Simulation summary

a-InGaZnO4 model prepared by cooling at 270 K/ps, O atom (bonded to 1 In, 1 Ga and 1 Zn; 3.29 Å from the defect) at an O vacancy (charge +2; the missing O was bonded to 2 In and 1 Zn; nearest metals Zn at 2.0 Å, In at 2.0 Å, In at 2.6 Å, Ga at 3.1 Å and Ga at 3.2 Å) / r²SCAN (remark: not checked against measurements; a learned potential made the glass; without the cell's charged background, about 0.2 eV higher per unit of positive charge; with the core hole its sign may differ) / initial-state O 1s binding-energy shift (relative to its element's mean in the defect-free film): 0.07 eV / initial-state O 1s binding-energy shift (relative to the same atom without the defect): 0.04 eV